the saddle point for the gas-phase RuOF<sub>4</sub> + Al(C<sub>2</sub>H<sub>5</sub>)<sub>3</sub> → RuO(C<sub>2</sub>H<sub>5</sub>)F<sub>3</sub> + Al(C<sub>2</sub>H<sub>5</sub>)<sub>2</sub>F ligand-exchange reaction (singlet reaction channel) was studied in ωB97X-V, where its Al-F distance (forming bond) equals 1.95 Å and its Al-F Mayer bond order (forming bond) equals 0.33.

An ordered monolayer of the phosphonic acid C11H25O4P (R-PO(OH)2 → RPO3H* + ½ H2, R = 11-hydroxyundecyl) on clean Ir(111) (molecules packed at 3.93 per nm², 1 to a cell) was studied in optB88-vdW on rev-vdW-DF2 geometries (remark: not checked against measurements; noisy by about 0.05 eV), where its work function of the uncoated surface equals 5.77 eV.

Within r2SCAN+rVV10, a short-circuited Ru(0001)/Hf<sub>0.5</sub>Zr<sub>0.5</sub>O<sub>2</sub>(111)/Ru(0001) capacitor with a polar Pca2_1 film (6 cation planes thick, ordered alloy, hcp Ru strained to fit the film, abrupt single-domain model, polarization counted from cubic fluorite, with Mo in place of the metal of the electrode's first plane at its top interface, polarized away from the top interface, at the interface that the polarization points away from) (remark: not checked against measurements) is found to have an areal density of contacts from the film's Zr to the electrode's Mo of 15.5 per nm², a shortest length of contacts from the film's Zr to the electrode's Mo of 3.03 Å and a mean length of contacts from the film's Zr to the electrode's Mo of 3.38 Å.

A complex of substitutional S on the N site and substitutional Zr on the Al site (S<sub>N</sub>–Zr<sub>Al</sub>) in wurtzite aluminum nitride (charge -1, spin 1/2, about C1 symmetry, nucleus: S with 3 Al at 2.18 to 2.19 Å and 1 Zr at 2.42 Å, part of the defect, 2.42 Å from the atom with the most spin) was studied in DD-PBE0 on HSE06 geometries (remark: the ground state is unsure; the isotropic part lacks core polarization), where its isotropic ³³S hyperfine coupling a equals -10.6 MHz and its axial ³³S hyperfine coupling b (A∥ = a + 2b) equals -0.34 MHz.

The reaction Ga* + TMEDA(g) → Ga(TMEDA)* (TMEDA = tetramethylethylenediamine) at a top Ga atom (originally bonded to 6 F) on GaF<sub>3</sub> (01-12) facet at its site of sixfold coordination (A = 2.01 nm² per surface cell) was studied in r2SCAN+rVV10 (remark: not checked against measurements), where its reaction energy of the ligand's uptake equals -3.37 eV.

A Ga atom (bonded to 5 O; 3.76 Å from the defect) at an O vacancy (charge 0; the missing O was bonded to 3 In and 1 Ga; nearest metals In at 1.8 Å, In at 2.0 Å, Ga at 2.1 Å, In at 2.7 Å and Ga at 3.7 Å) in amorphous In-Ga oxide (In:Ga = 3:1) was studied in r²SCAN (remark: not checked against measurements; a learned potential made the glass; it may ionize in a larger cell; with the core hole its sign may differ), where its initial-state Ga 1s binding-energy shift (relative to its element's mean in the defect-free film) equals -0.31 eV and its initial-state Ga 1s binding-energy shift (relative to the same atom without the defect) equals 0.04 eV.

Interstitial N in α-Al2O3 (R-3c) (net spin 1 μB at charge 0 and 0 μB at charge -1, in a metastable form at charge -1) was studied in HSE06 (remark: such energies were too low in their lab check), where its vertical emission energy if radiative (electron capture at charge 0) equals 2.56 eV, its vertical photoionization energy (electron release from charge -1) equals 5.80 eV, its vertical emission energy if radiative (hole capture at charge -1) equals 2.31 eV and its vertical photoionization energy (hole release from charge 0) equals 5.55 eV.

the H interstitial near the amorphous Al<sub>2</sub>O<sub>3</sub>/bixbyite In<sub>2</sub>O<sub>3</sub>(001) interface (2.3 Å deep on the bixbyite In<sub>2</sub>O<sub>3</sub> side of interface 1, +1 charge state bonded to 1 O, -1 charge state bonded to 2 In) was studied in HSE06 (remark: one site in one model; this method missed its lab check), where its isotropic H-1 hyperfine coupling of the atom with the most spin (charge state 0) equals 1244.3 MHz.

gaseous ZnEt(NiPr2) (name: (diisopropylamido)(ethyl)zinc) was studied in binary-encounter-Bethe (BEB) theory on G0W0 levels//ωB97X-D3(BJ) (remark: not checked against measurements), where its total electron-impact ionization cross section at 50 eV equals 27.2 Å², its total electron-impact ionization cross section at 70 eV equals 29.0 Å², its total electron-impact ionization cross section at 100 eV equals 28.4 Å², its total electron-impact ionization cross section at 200 eV equals 23.1 Å², its total electron-impact ionization cross section at 500 eV equals 14.0 Å² and its total electron-impact ionization cross section at 1000 eV equals 8.62 Å².

HF<sub>2</sub>⁻-mediated Sn–O bond scission in the SnO<sub>2</sub> model cluster Sn(OH)<sub>2</sub>F-OSn(OH)<sub>3</sub> in water (with 3 extra explicit water molecules and 1 M etchant, route where the new group first attaches to the metal) was studied in ωB97M-V/SMD//B3LYP-D4 (remark: this method missed its lab check; the metal has fewer neighbors than in many solids, so may react far more easily than its film; the metal may hold too few waters; ωB97M-V's barriers on metals are below measured ones; forms with a further bridge, which can be much lower, were left out), where its gas-phase electronic part of the Gibbs energy barrier at 25 °C equals 95.8 kJ/mol, its continuum solvation part of the Gibbs energy barrier at 25 °C equals -19.2 kJ/mol, its zero-point part of the Gibbs energy barrier at 25 °C equals 0.3 kJ/mol, its thermal enthalpy part of the Gibbs energy barrier at 25 °C equals -0.5 kJ/mol and its entropic (-TΔS) part of the Gibbs energy barrier at 25 °C equals 1.1 kJ/mol.

An interstitial I atom (I<sub>i</sub>) in cubic trinickel aluminide (Pm-3m) (another low site, I takes a site of Al and pushes that atom out, I next to 11 Ni, one Al atom moved from its own site to a site of Ni, host Ni displaced off the lattice sites, 0.32 Å from the nearest ideal Al site) was studied in r²SCAN (remark: run without spin, though r2SCAN would give the crystal moments), where its Bader charge of I equals 0.07 e and its Bader volume of I equals 16.7 Å³.

Within PBEsol at r2SCAN's lattice, interstitial B (B<sub>i</sub>) in c-boron nitride (-1 charge state, slightly distorted from C2v to Cs) is found to have a bond length B-N (at the defect) of 1.325 Å.